Simulation summary

Cu6Ge (R-3m), at 4 GPa / r²SCAN / relative volume change: -2.474 %
Rh5Ni2 (I4/mmm), at 4 GPa / GGA-PBEsol / relative volume change: -1.456 %
Cu$_2$AsCl (P3m1), under 4.5 GPa pressure / r²SCAN / relative volume change: -5.494 %
In7GaTe3Se5 (P3m1), at 1.5 GPa / HSE06+D3 / relative volume change: -6.217 %
Sn2Si5C4Ge3 (R3m), at 0.5 GPa / r2SCAN+rVV10 / relative volume change: -0.918 %
ThCr2Si2-type BaPd$_2$As$_2$, under 1.5 GPa pressure / GGA-PBEsol / relative volume change: -1.840 %
ZrPt6Cu (P4/mmm), at 16 GPa / r²SCAN / relative volume change: -5.580 %
Cs$_3$Rb$_2$CuBiSb (R3m), under 2 GPa pressure / HSE / relative volume change: -11.03 %
Zr$_6$CrAs$_2$ (P-62m), under 20 GPa pressure / r²SCAN / relative volume change: -11.87 %
CrHfF$_6$ (I4/mmm), under 9 GPa pressure / GGA-PBEsol / relative volume change: -9.257 %
3R-tantalum diselenide, under 6 GPa pressure / r2SCAN+D3(BJ) / relative volume change: -9.549 %
Ni2Ag2In5Bi (P3m1), at 2 GPa / r²SCAN / relative volume change: -2.754 %
BNH$_2$ (P4$_3$2$_1$2), under 1.5 GPa pressure / r2SCAN+D3(BJ) / relative volume change: -10.20 %
Rh$_2$Pd$_3$ (R-3m), under 4 GPa pressure / r²SCAN / relative volume change: -1.737 %
tetragonal chromium monoboride, under 10 GPa pressure / r²SCAN / relative volume change: -2.845 %
SnTiSe$_4$ (P-42c), under 4.5 GPa pressure / r²SCAN / relative volume change: -14.06 %
GeBi$_2$Se$_2$Te$_2$ (R-3m), under 2 GPa pressure / r²SCAN / relative volume change: -4.368 %
Ti$_2$TaV$_3$C$_4$ (P-3m1), under 8 GPa pressure / r²SCAN / relative volume change: -3.781 %
wurtzite gallium phosphide (P6$_3$mc), under 6 GPa pressure / HSE / relative volume change: -5.845 %
TiNbPd$_8$ (P4/m), under 6 GPa pressure / r²SCAN / relative volume change: -2.824 %
LaAlSiO (P63mc), at 7.5 GPa / HSE / relative volume change: -6.705 %
ordered Ga$_{0.875}$Al$_{0.125}$Te$_{0.375}$Se$_{0.625}$ (P3m1), under 4 GPa pressure / HSE06+D3 / relative volume change: -11.03 %
Se (selenium) (R-3m), under 8 GPa pressure / r2SCAN+D3(BJ) / relative volume change: -17.42 %
ordered GaSi$_{0.5}$Ge$_{0.5}$O$_3$ (P31m), under 3 GPa pressure / HSE / relative volume change: -2.041 %
BiPOS$_2$ (P4/nmm), under 3 GPa pressure / r2SCAN+D3(BJ) / relative volume change: -4.006 %
Zr2RuPt3Si4 (P-4m2), at 20 GPa / r²SCAN / relative volume change: -7.983 %
InAl$_5$P$_2$As$_4$ (P3m1), under 2 GPa pressure / HSE / relative volume change: -2.428 %
HfMoN$_2$ (P-6m2), under 4 GPa pressure / r²SCAN / relative volume change: -1.342 %
NbF$_5$ (niobium pentafluoride) (P4/n), under 4.5 GPa pressure / HSE06+D3 / relative volume change: -15.93 %
MoTiCSi (R3m), under 3 GPa pressure / r²SCAN / relative volume change: -1.585 %
Hf$_3$RuRh$_2$ (P4/mmm), under 8 GPa pressure / r²SCAN / relative volume change: -3.627 %
SnTi$_3$C$_2$Se$_2$ (P3m1), under 6 GPa pressure / r²SCAN / relative volume change: -6.072 %